Crystal, Symmetry, Case, Method, Surface energy γ [J m-2]
silver tetrachloroaluminate (AgAlCl₄), No. 82, (1 2 3)-oriented surface, r²SCAN+rVV10, 0.2